Calculated properties

Nb₂Co (I4/mcm), (101)-oriented surface, 3.8 Å thick film | DFT-PBEsol | work function φ 4.10 eV
Zr₃Ag₅, thin film exposing the (110) face, slab thickness of about 7 Å | DFT-r2SCAN | work function φ 4.15 eV
Cs₂MoOBr₅ (I4mm), (100)-oriented surface, 7.5 Å thick film | DFT-r2SCAN | maximum spin magnetic moment on a single atom 0.474 μ_B
Ca₂Hf₃O₈ (C2/m), (100)-oriented surface, 15.7 Å thick film | DFT-PBEsol (remark: doubtful: two programs disagree under PBEsol) | electron affinity χ 1.06 eV
Nb₂Pd (I4/mcm), (101)-oriented surface, 7.9 Å thick film | DFT-r2SCAN | mean NN distance 2.596 angstrom | z_max − z_min of the slab's atomic positions 6.374 angstrom | shortest interatomic distance 2.546 angstrom
YPt₃P (I4mm), (100)-oriented surface, 5.9 Å thick film | MS1 (remark: doubtful: it includes the strain energy of another functional's geometry) | surface formation energy 1.71 J/m²
Pt2Co5Cu (Cmmm) | DFT-HSE06 (remark: doubtful: it relaxed to a cell whose proportions differ from the given one's by over 8%) | net spin moment 1.43 Bohr magnetons per atom
W₁₁Mo₅ (Pm), neutral W monovacancy (site 3 of 8), cell size N_atoms = 32 | DFT-r2SCAN | electronic density of states near the Fermi level (within about 0.4 eV) 0.474 states/eV per atom
Ni₅Al₂Ge (C2/m) | DFT-r2SCAN | unit cell dimension a 5.248 angstrom | unit-cell edge length b 5.249 angstrom | c 7.137 angstrom
Ga₂Al₄As₅Sb (R3), Si dopant on a Ga site (next to 4 As), substituted fraction x = 1/8 | DFT-r2SCAN (remark: doubtful) | substitutional energy 1.81 eV
In4GaP5 (I-4m2), (100) surface, 8.2 Å film | SevenNet-0 (machine-learned potential) | surface formation energy 0.53 J/m²
Co4PdSe8 (I-4m2), neutral Co vacancy, 26-atom cell | DFT-r2SCAN | electronic density of states near the Fermi level (within about 0.4 eV) 0.521 states/eV per atom
Hf₂TiNi (P4/mmm), Nb dopant on a Hf site, substituted fraction x = 1/16 | DFT-r2SCAN (remark: doubtful: the cells may differ in a second way, such as a distortion that only some of them made, so their differences needn't come from the stated change) | substitutional energy 0.23 eV
Li₂TeS₃ (P2₁/c), (010)-oriented surface, 11.3 Å thick film | DFT-PBEsol | surface formation energy 0.98 J/m²
MnFePtNi₃ (P4mm), (110)-oriented surface, 5.6 Å thick film | DFT-HSE06 | computed band gap 0.00 eV
HfTiZnGa (I-4m2) | PET-OMAD-S (machine-learned potential) (remark: without LO-TO splitting) | top zone-centre optical mode 239 cm-1